Computed values

- hexagonal Laves phase Ru₂Sc, grain-boundary-free, perfectly rough surfaces (p = 0), orientationally averaged: RPBE + a Boltzmann size-effect model (remark: not checked against measurements; its bulk resistivity comes from a calculation that missed its lab check) line resistivity at 295 K (5 nm CD, aspect ratio 1) 94.2 μΩ·cm, line resistivity at 295 K (10 nm CD, aspect ratio 1) 81.7 μΩ·cm, line resistivity at 295 K (20 nm CD, aspect ratio 1) 75.8 μΩ·cm, line resistivity at 295 K (50 nm CD, aspect ratio 1) 72.4 μΩ·cm
- L12 NbRu3 (space group Pm-3m), (111) top surface, current along [10-1], single crystal with fully diffuse surfaces: r2SCAN + a Boltzmann size-effect model (remark: not checked against measurements; its bulk resistivity comes from a calculation that missed its lab check) line resistivity at 295 K (5 nm CD, aspect ratio 1) 23.2 μΩ·cm, line resistivity at 295 K (10 nm CD, aspect ratio 1) 18.0 μΩ·cm, line resistivity at 295 K (20 nm CD, aspect ratio 1) 15.4 μΩ·cm
- LaNi2Si (space group R-3m), (0001) top surface, current in that plane and perpendicular to [11-20], single crystal with fully diffuse surfaces: r2SCAN + a Boltzmann size-effect model (remark: not checked against measurements; its bulk resistivity comes from a calculation that missed its lab check) line resistivity at 295 K (5 nm CD, aspect ratio 1) 25.0 μΩ·cm, line resistivity at 295 K (10 nm CD, aspect ratio 1) 18.7 μΩ·cm, line resistivity at 295 K (20 nm CD, aspect ratio 1) 15.4 μΩ·cm
- tetragonal Rh₂CaGe₂ (space group I4/mmm), (110) single crystal, in-plane transport perpendicular to [11̄0], fully diffuse surface scattering (p = 0): r2SCAN + a Boltzmann size-effect model (remark: not checked against measurements; its bulk resistivity comes from a calculation that missed its lab check) line resistivity at 295 K (5 nm CD, aspect ratio 1) 30.9 μΩ·cm, line resistivity at 295 K (10 nm CD, aspect ratio 1) 20.0 μΩ·cm, line resistivity at 295 K (20 nm CD, aspect ratio 1) 14.3 μΩ·cm
- cubic niobium (space group Im3̄m), (001) single crystal, in-plane transport perpendicular to [100], fully diffuse surface scattering (p = 0): r2SCAN + a Boltzmann size-effect model (remark: not checked against measurements; the phonons aren't converged) line resistivity at 295 K (5 nm CD, aspect ratio 1) 28.6 μΩ·cm, line resistivity at 295 K (10 nm CD, aspect ratio 1) 23.9 μΩ·cm, line resistivity at 295 K (20 nm CD, aspect ratio 1) 21.6 μΩ·cm
- B2 ScCu (space group Pm-3m), (110) top surface, current along [001], single crystal with fully diffuse surfaces: r2SCAN + a Boltzmann size-effect model (remark: not checked against measurements; its bulk resistivity comes from a calculation that missed its lab check) line resistivity at 295 K (5 nm CD, aspect ratio 1) 33.0 μΩ·cm, line resistivity at 295 K (10 nm CD, aspect ratio 1) 27.9 μΩ·cm, line resistivity at 295 K (20 nm CD, aspect ratio 1) 25.2 μΩ·cm
- hexagonal AlTa₃C₂ (space group P6₃/mmc), (101̄1) single crystal, transport along [1̄21̄0], fully diffuse surface scattering (p = 0): r2SCAN + a Boltzmann size-effect model (remark: not checked against measurements; its bulk resistivity comes from a calculation that missed its lab check) line resistivity at 295 K (5 nm CD, aspect ratio 1) 143 μΩ·cm, line resistivity at 295 K (10 nm CD, aspect ratio 1) 84.8 μΩ·cm, line resistivity at 295 K (20 nm CD, aspect ratio 1) 54.7 μΩ·cm
- orthorhombic V₂B₃ (space group Cmcm), grain-boundary-free, perfectly rough surfaces (p = 0), orientationally averaged: r2SCAN + a Boltzmann size-effect model (remark: not checked against measurements; its bulk resistivity comes from a calculation that missed its lab check) line resistivity at 295 K (5 nm CD, aspect ratio 1) 34.6 μΩ·cm, line resistivity at 295 K (10 nm CD, aspect ratio 1) 23.7 μΩ·cm, line resistivity at 295 K (20 nm CD, aspect ratio 1) 18.3 μΩ·cm, line resistivity at 295 K (50 nm CD, aspect ratio 1) 15.1 μΩ·cm